When Gd<sub>6</sub>O(CO<sub>3</sub>)<sub>6</sub>(OH)<sub>4</sub> (P3) is calculated with HSE06 hybrid DFT, the theoretical energy gap is 6.00 eV.